| Compound | Space group | System | Method | Remark | Result |
|---|---|---|---|---|---|
| Ge2Si3C5 | Imm2 | sheet, 1 layer | HSE06 | - | density of states within about 0.2 eV of the Fermi energy 0.091 states/eV per atom |
| (100)-oriented Er1 Ge2 Mn2 surface | No. 139 | 7.8 Å thin film | r2SCAN | doubtful: the cell isn't fully relaxed | density of states within about 0.2 eV of the Fermi energy 0.950 states/eV per atom; electron spin polarization in an energy window around E$_{F}$ -46.02 %; largest local spin magnetic moment μ$_{spin}$ 3.947 Bohr magnetons |
| MnP-type iridium monosilicide | No. 62 | (110) surface plane, thickness t = 9.8 Å | LDA | - | density of states within about 0.2 eV of the Fermi energy 0.397 states/eV per atom |
| In$_{2}$PdSc | No. 63 | (001) surface plane, thickness t = 14.5 Å | LDA | - | density of states within about 0.2 eV of the Fermi energy 0.520 states/eV per atom |
| VTe4 | P4/nbm | sheet, 2 layers | rVV10 | - | density of states within about 0.2 eV of the Fermi energy 0.212 states/eV per atom; electron spin polarization in an energy window around E$_{F}$ 8.53 %; largest local spin magnetic moment μ$_{spin}$ 1.419 Bohr magnetons |
| Pt5PdCu6 | P2/m | (001) surface, 13.0 Å film | LDA | - | density of states within about 0.2 eV of the Fermi energy 0.952 states/eV per atom |
| GaFe$_{5}$ | No. 65 | (100) surface plane, thickness t = 7.8 Å | PBEsol | - | density of states within about 0.2 eV of the Fermi energy 0.997 states/eV per atom; electron spin polarization in an energy window around E$_{F}$ -25.10 %; largest local spin magnetic moment μ$_{spin}$ 2.558 Bohr magnetons |
| TlFeSe2 | C2/m | (100) surface, 15.4 Å film | PBEsol | not the ground state; doubtful | density of states within about 0.2 eV of the Fermi energy 0.633 states/eV per atom |
| GaPdY$_{2}$ | No. 123 | (110) surface plane, thickness t = 12.4 Å | HSE06 | doubtful | density of states within about 0.2 eV of the Fermi energy 0.504 states/eV per atom |
| InCuPdHf | No. 216 | (110) surface plane, thickness t = 9.1 Å | PBEsol | - | density of states within about 0.2 eV of the Fermi energy 0.595 states/eV per atom |
| SrAu2AgAl2 | P-3m1 | (11-20) surface, 8.8 Å film | PBEsol | - | density of states within about 0.2 eV of the Fermi energy 0.494 states/eV per atom |
| Ti2Ru3Ni2Al3 | P4mm | (110) surface, 8.5 Å film | HISS | - | density of states within about 0.2 eV of the Fermi energy 0.296 states/eV per atom |